Task: estimate the r²SCAN result for Ag3Sn [Pmmn] (D0a structure, axes b < c < a, in shear on (010) along [001], other stresses relaxed).
Answer: distance between the Ag-Sn neighbours that the load stretches most (at 10.5% shear strain) 3.244 Å, distance between the Ag-Sn neighbours that the load stretches most (at 12.2% shear strain) 3.306 Å and distance between the Ag-Sn neighbours that the load stretches most (at 14% shear strain) 3.381 Å